Simulation summary

Calculations on MgZnO2 (Pmc21) with In on 3.12% of the Mg sites (6.6×10²⁰ cm⁻³) (ordered alloy, periodic array of neutral dopants, at the undoped r2SCAN lattice, no spin-orbit coupling) with r2SCAN (remark: the same calculation in HSE06 missed its lab check) yield an electron optical effective mass along a from the rigid bands of the pristine host at equal carrier density of 0.429 m0, a conductivity effective mass along b for the undoped host with rigid bands filled to the same electron concentration of 0.448 m0 and a conductivity effective mass along c (pristine host, rigid-band model, same electron density) of 0.439 m0.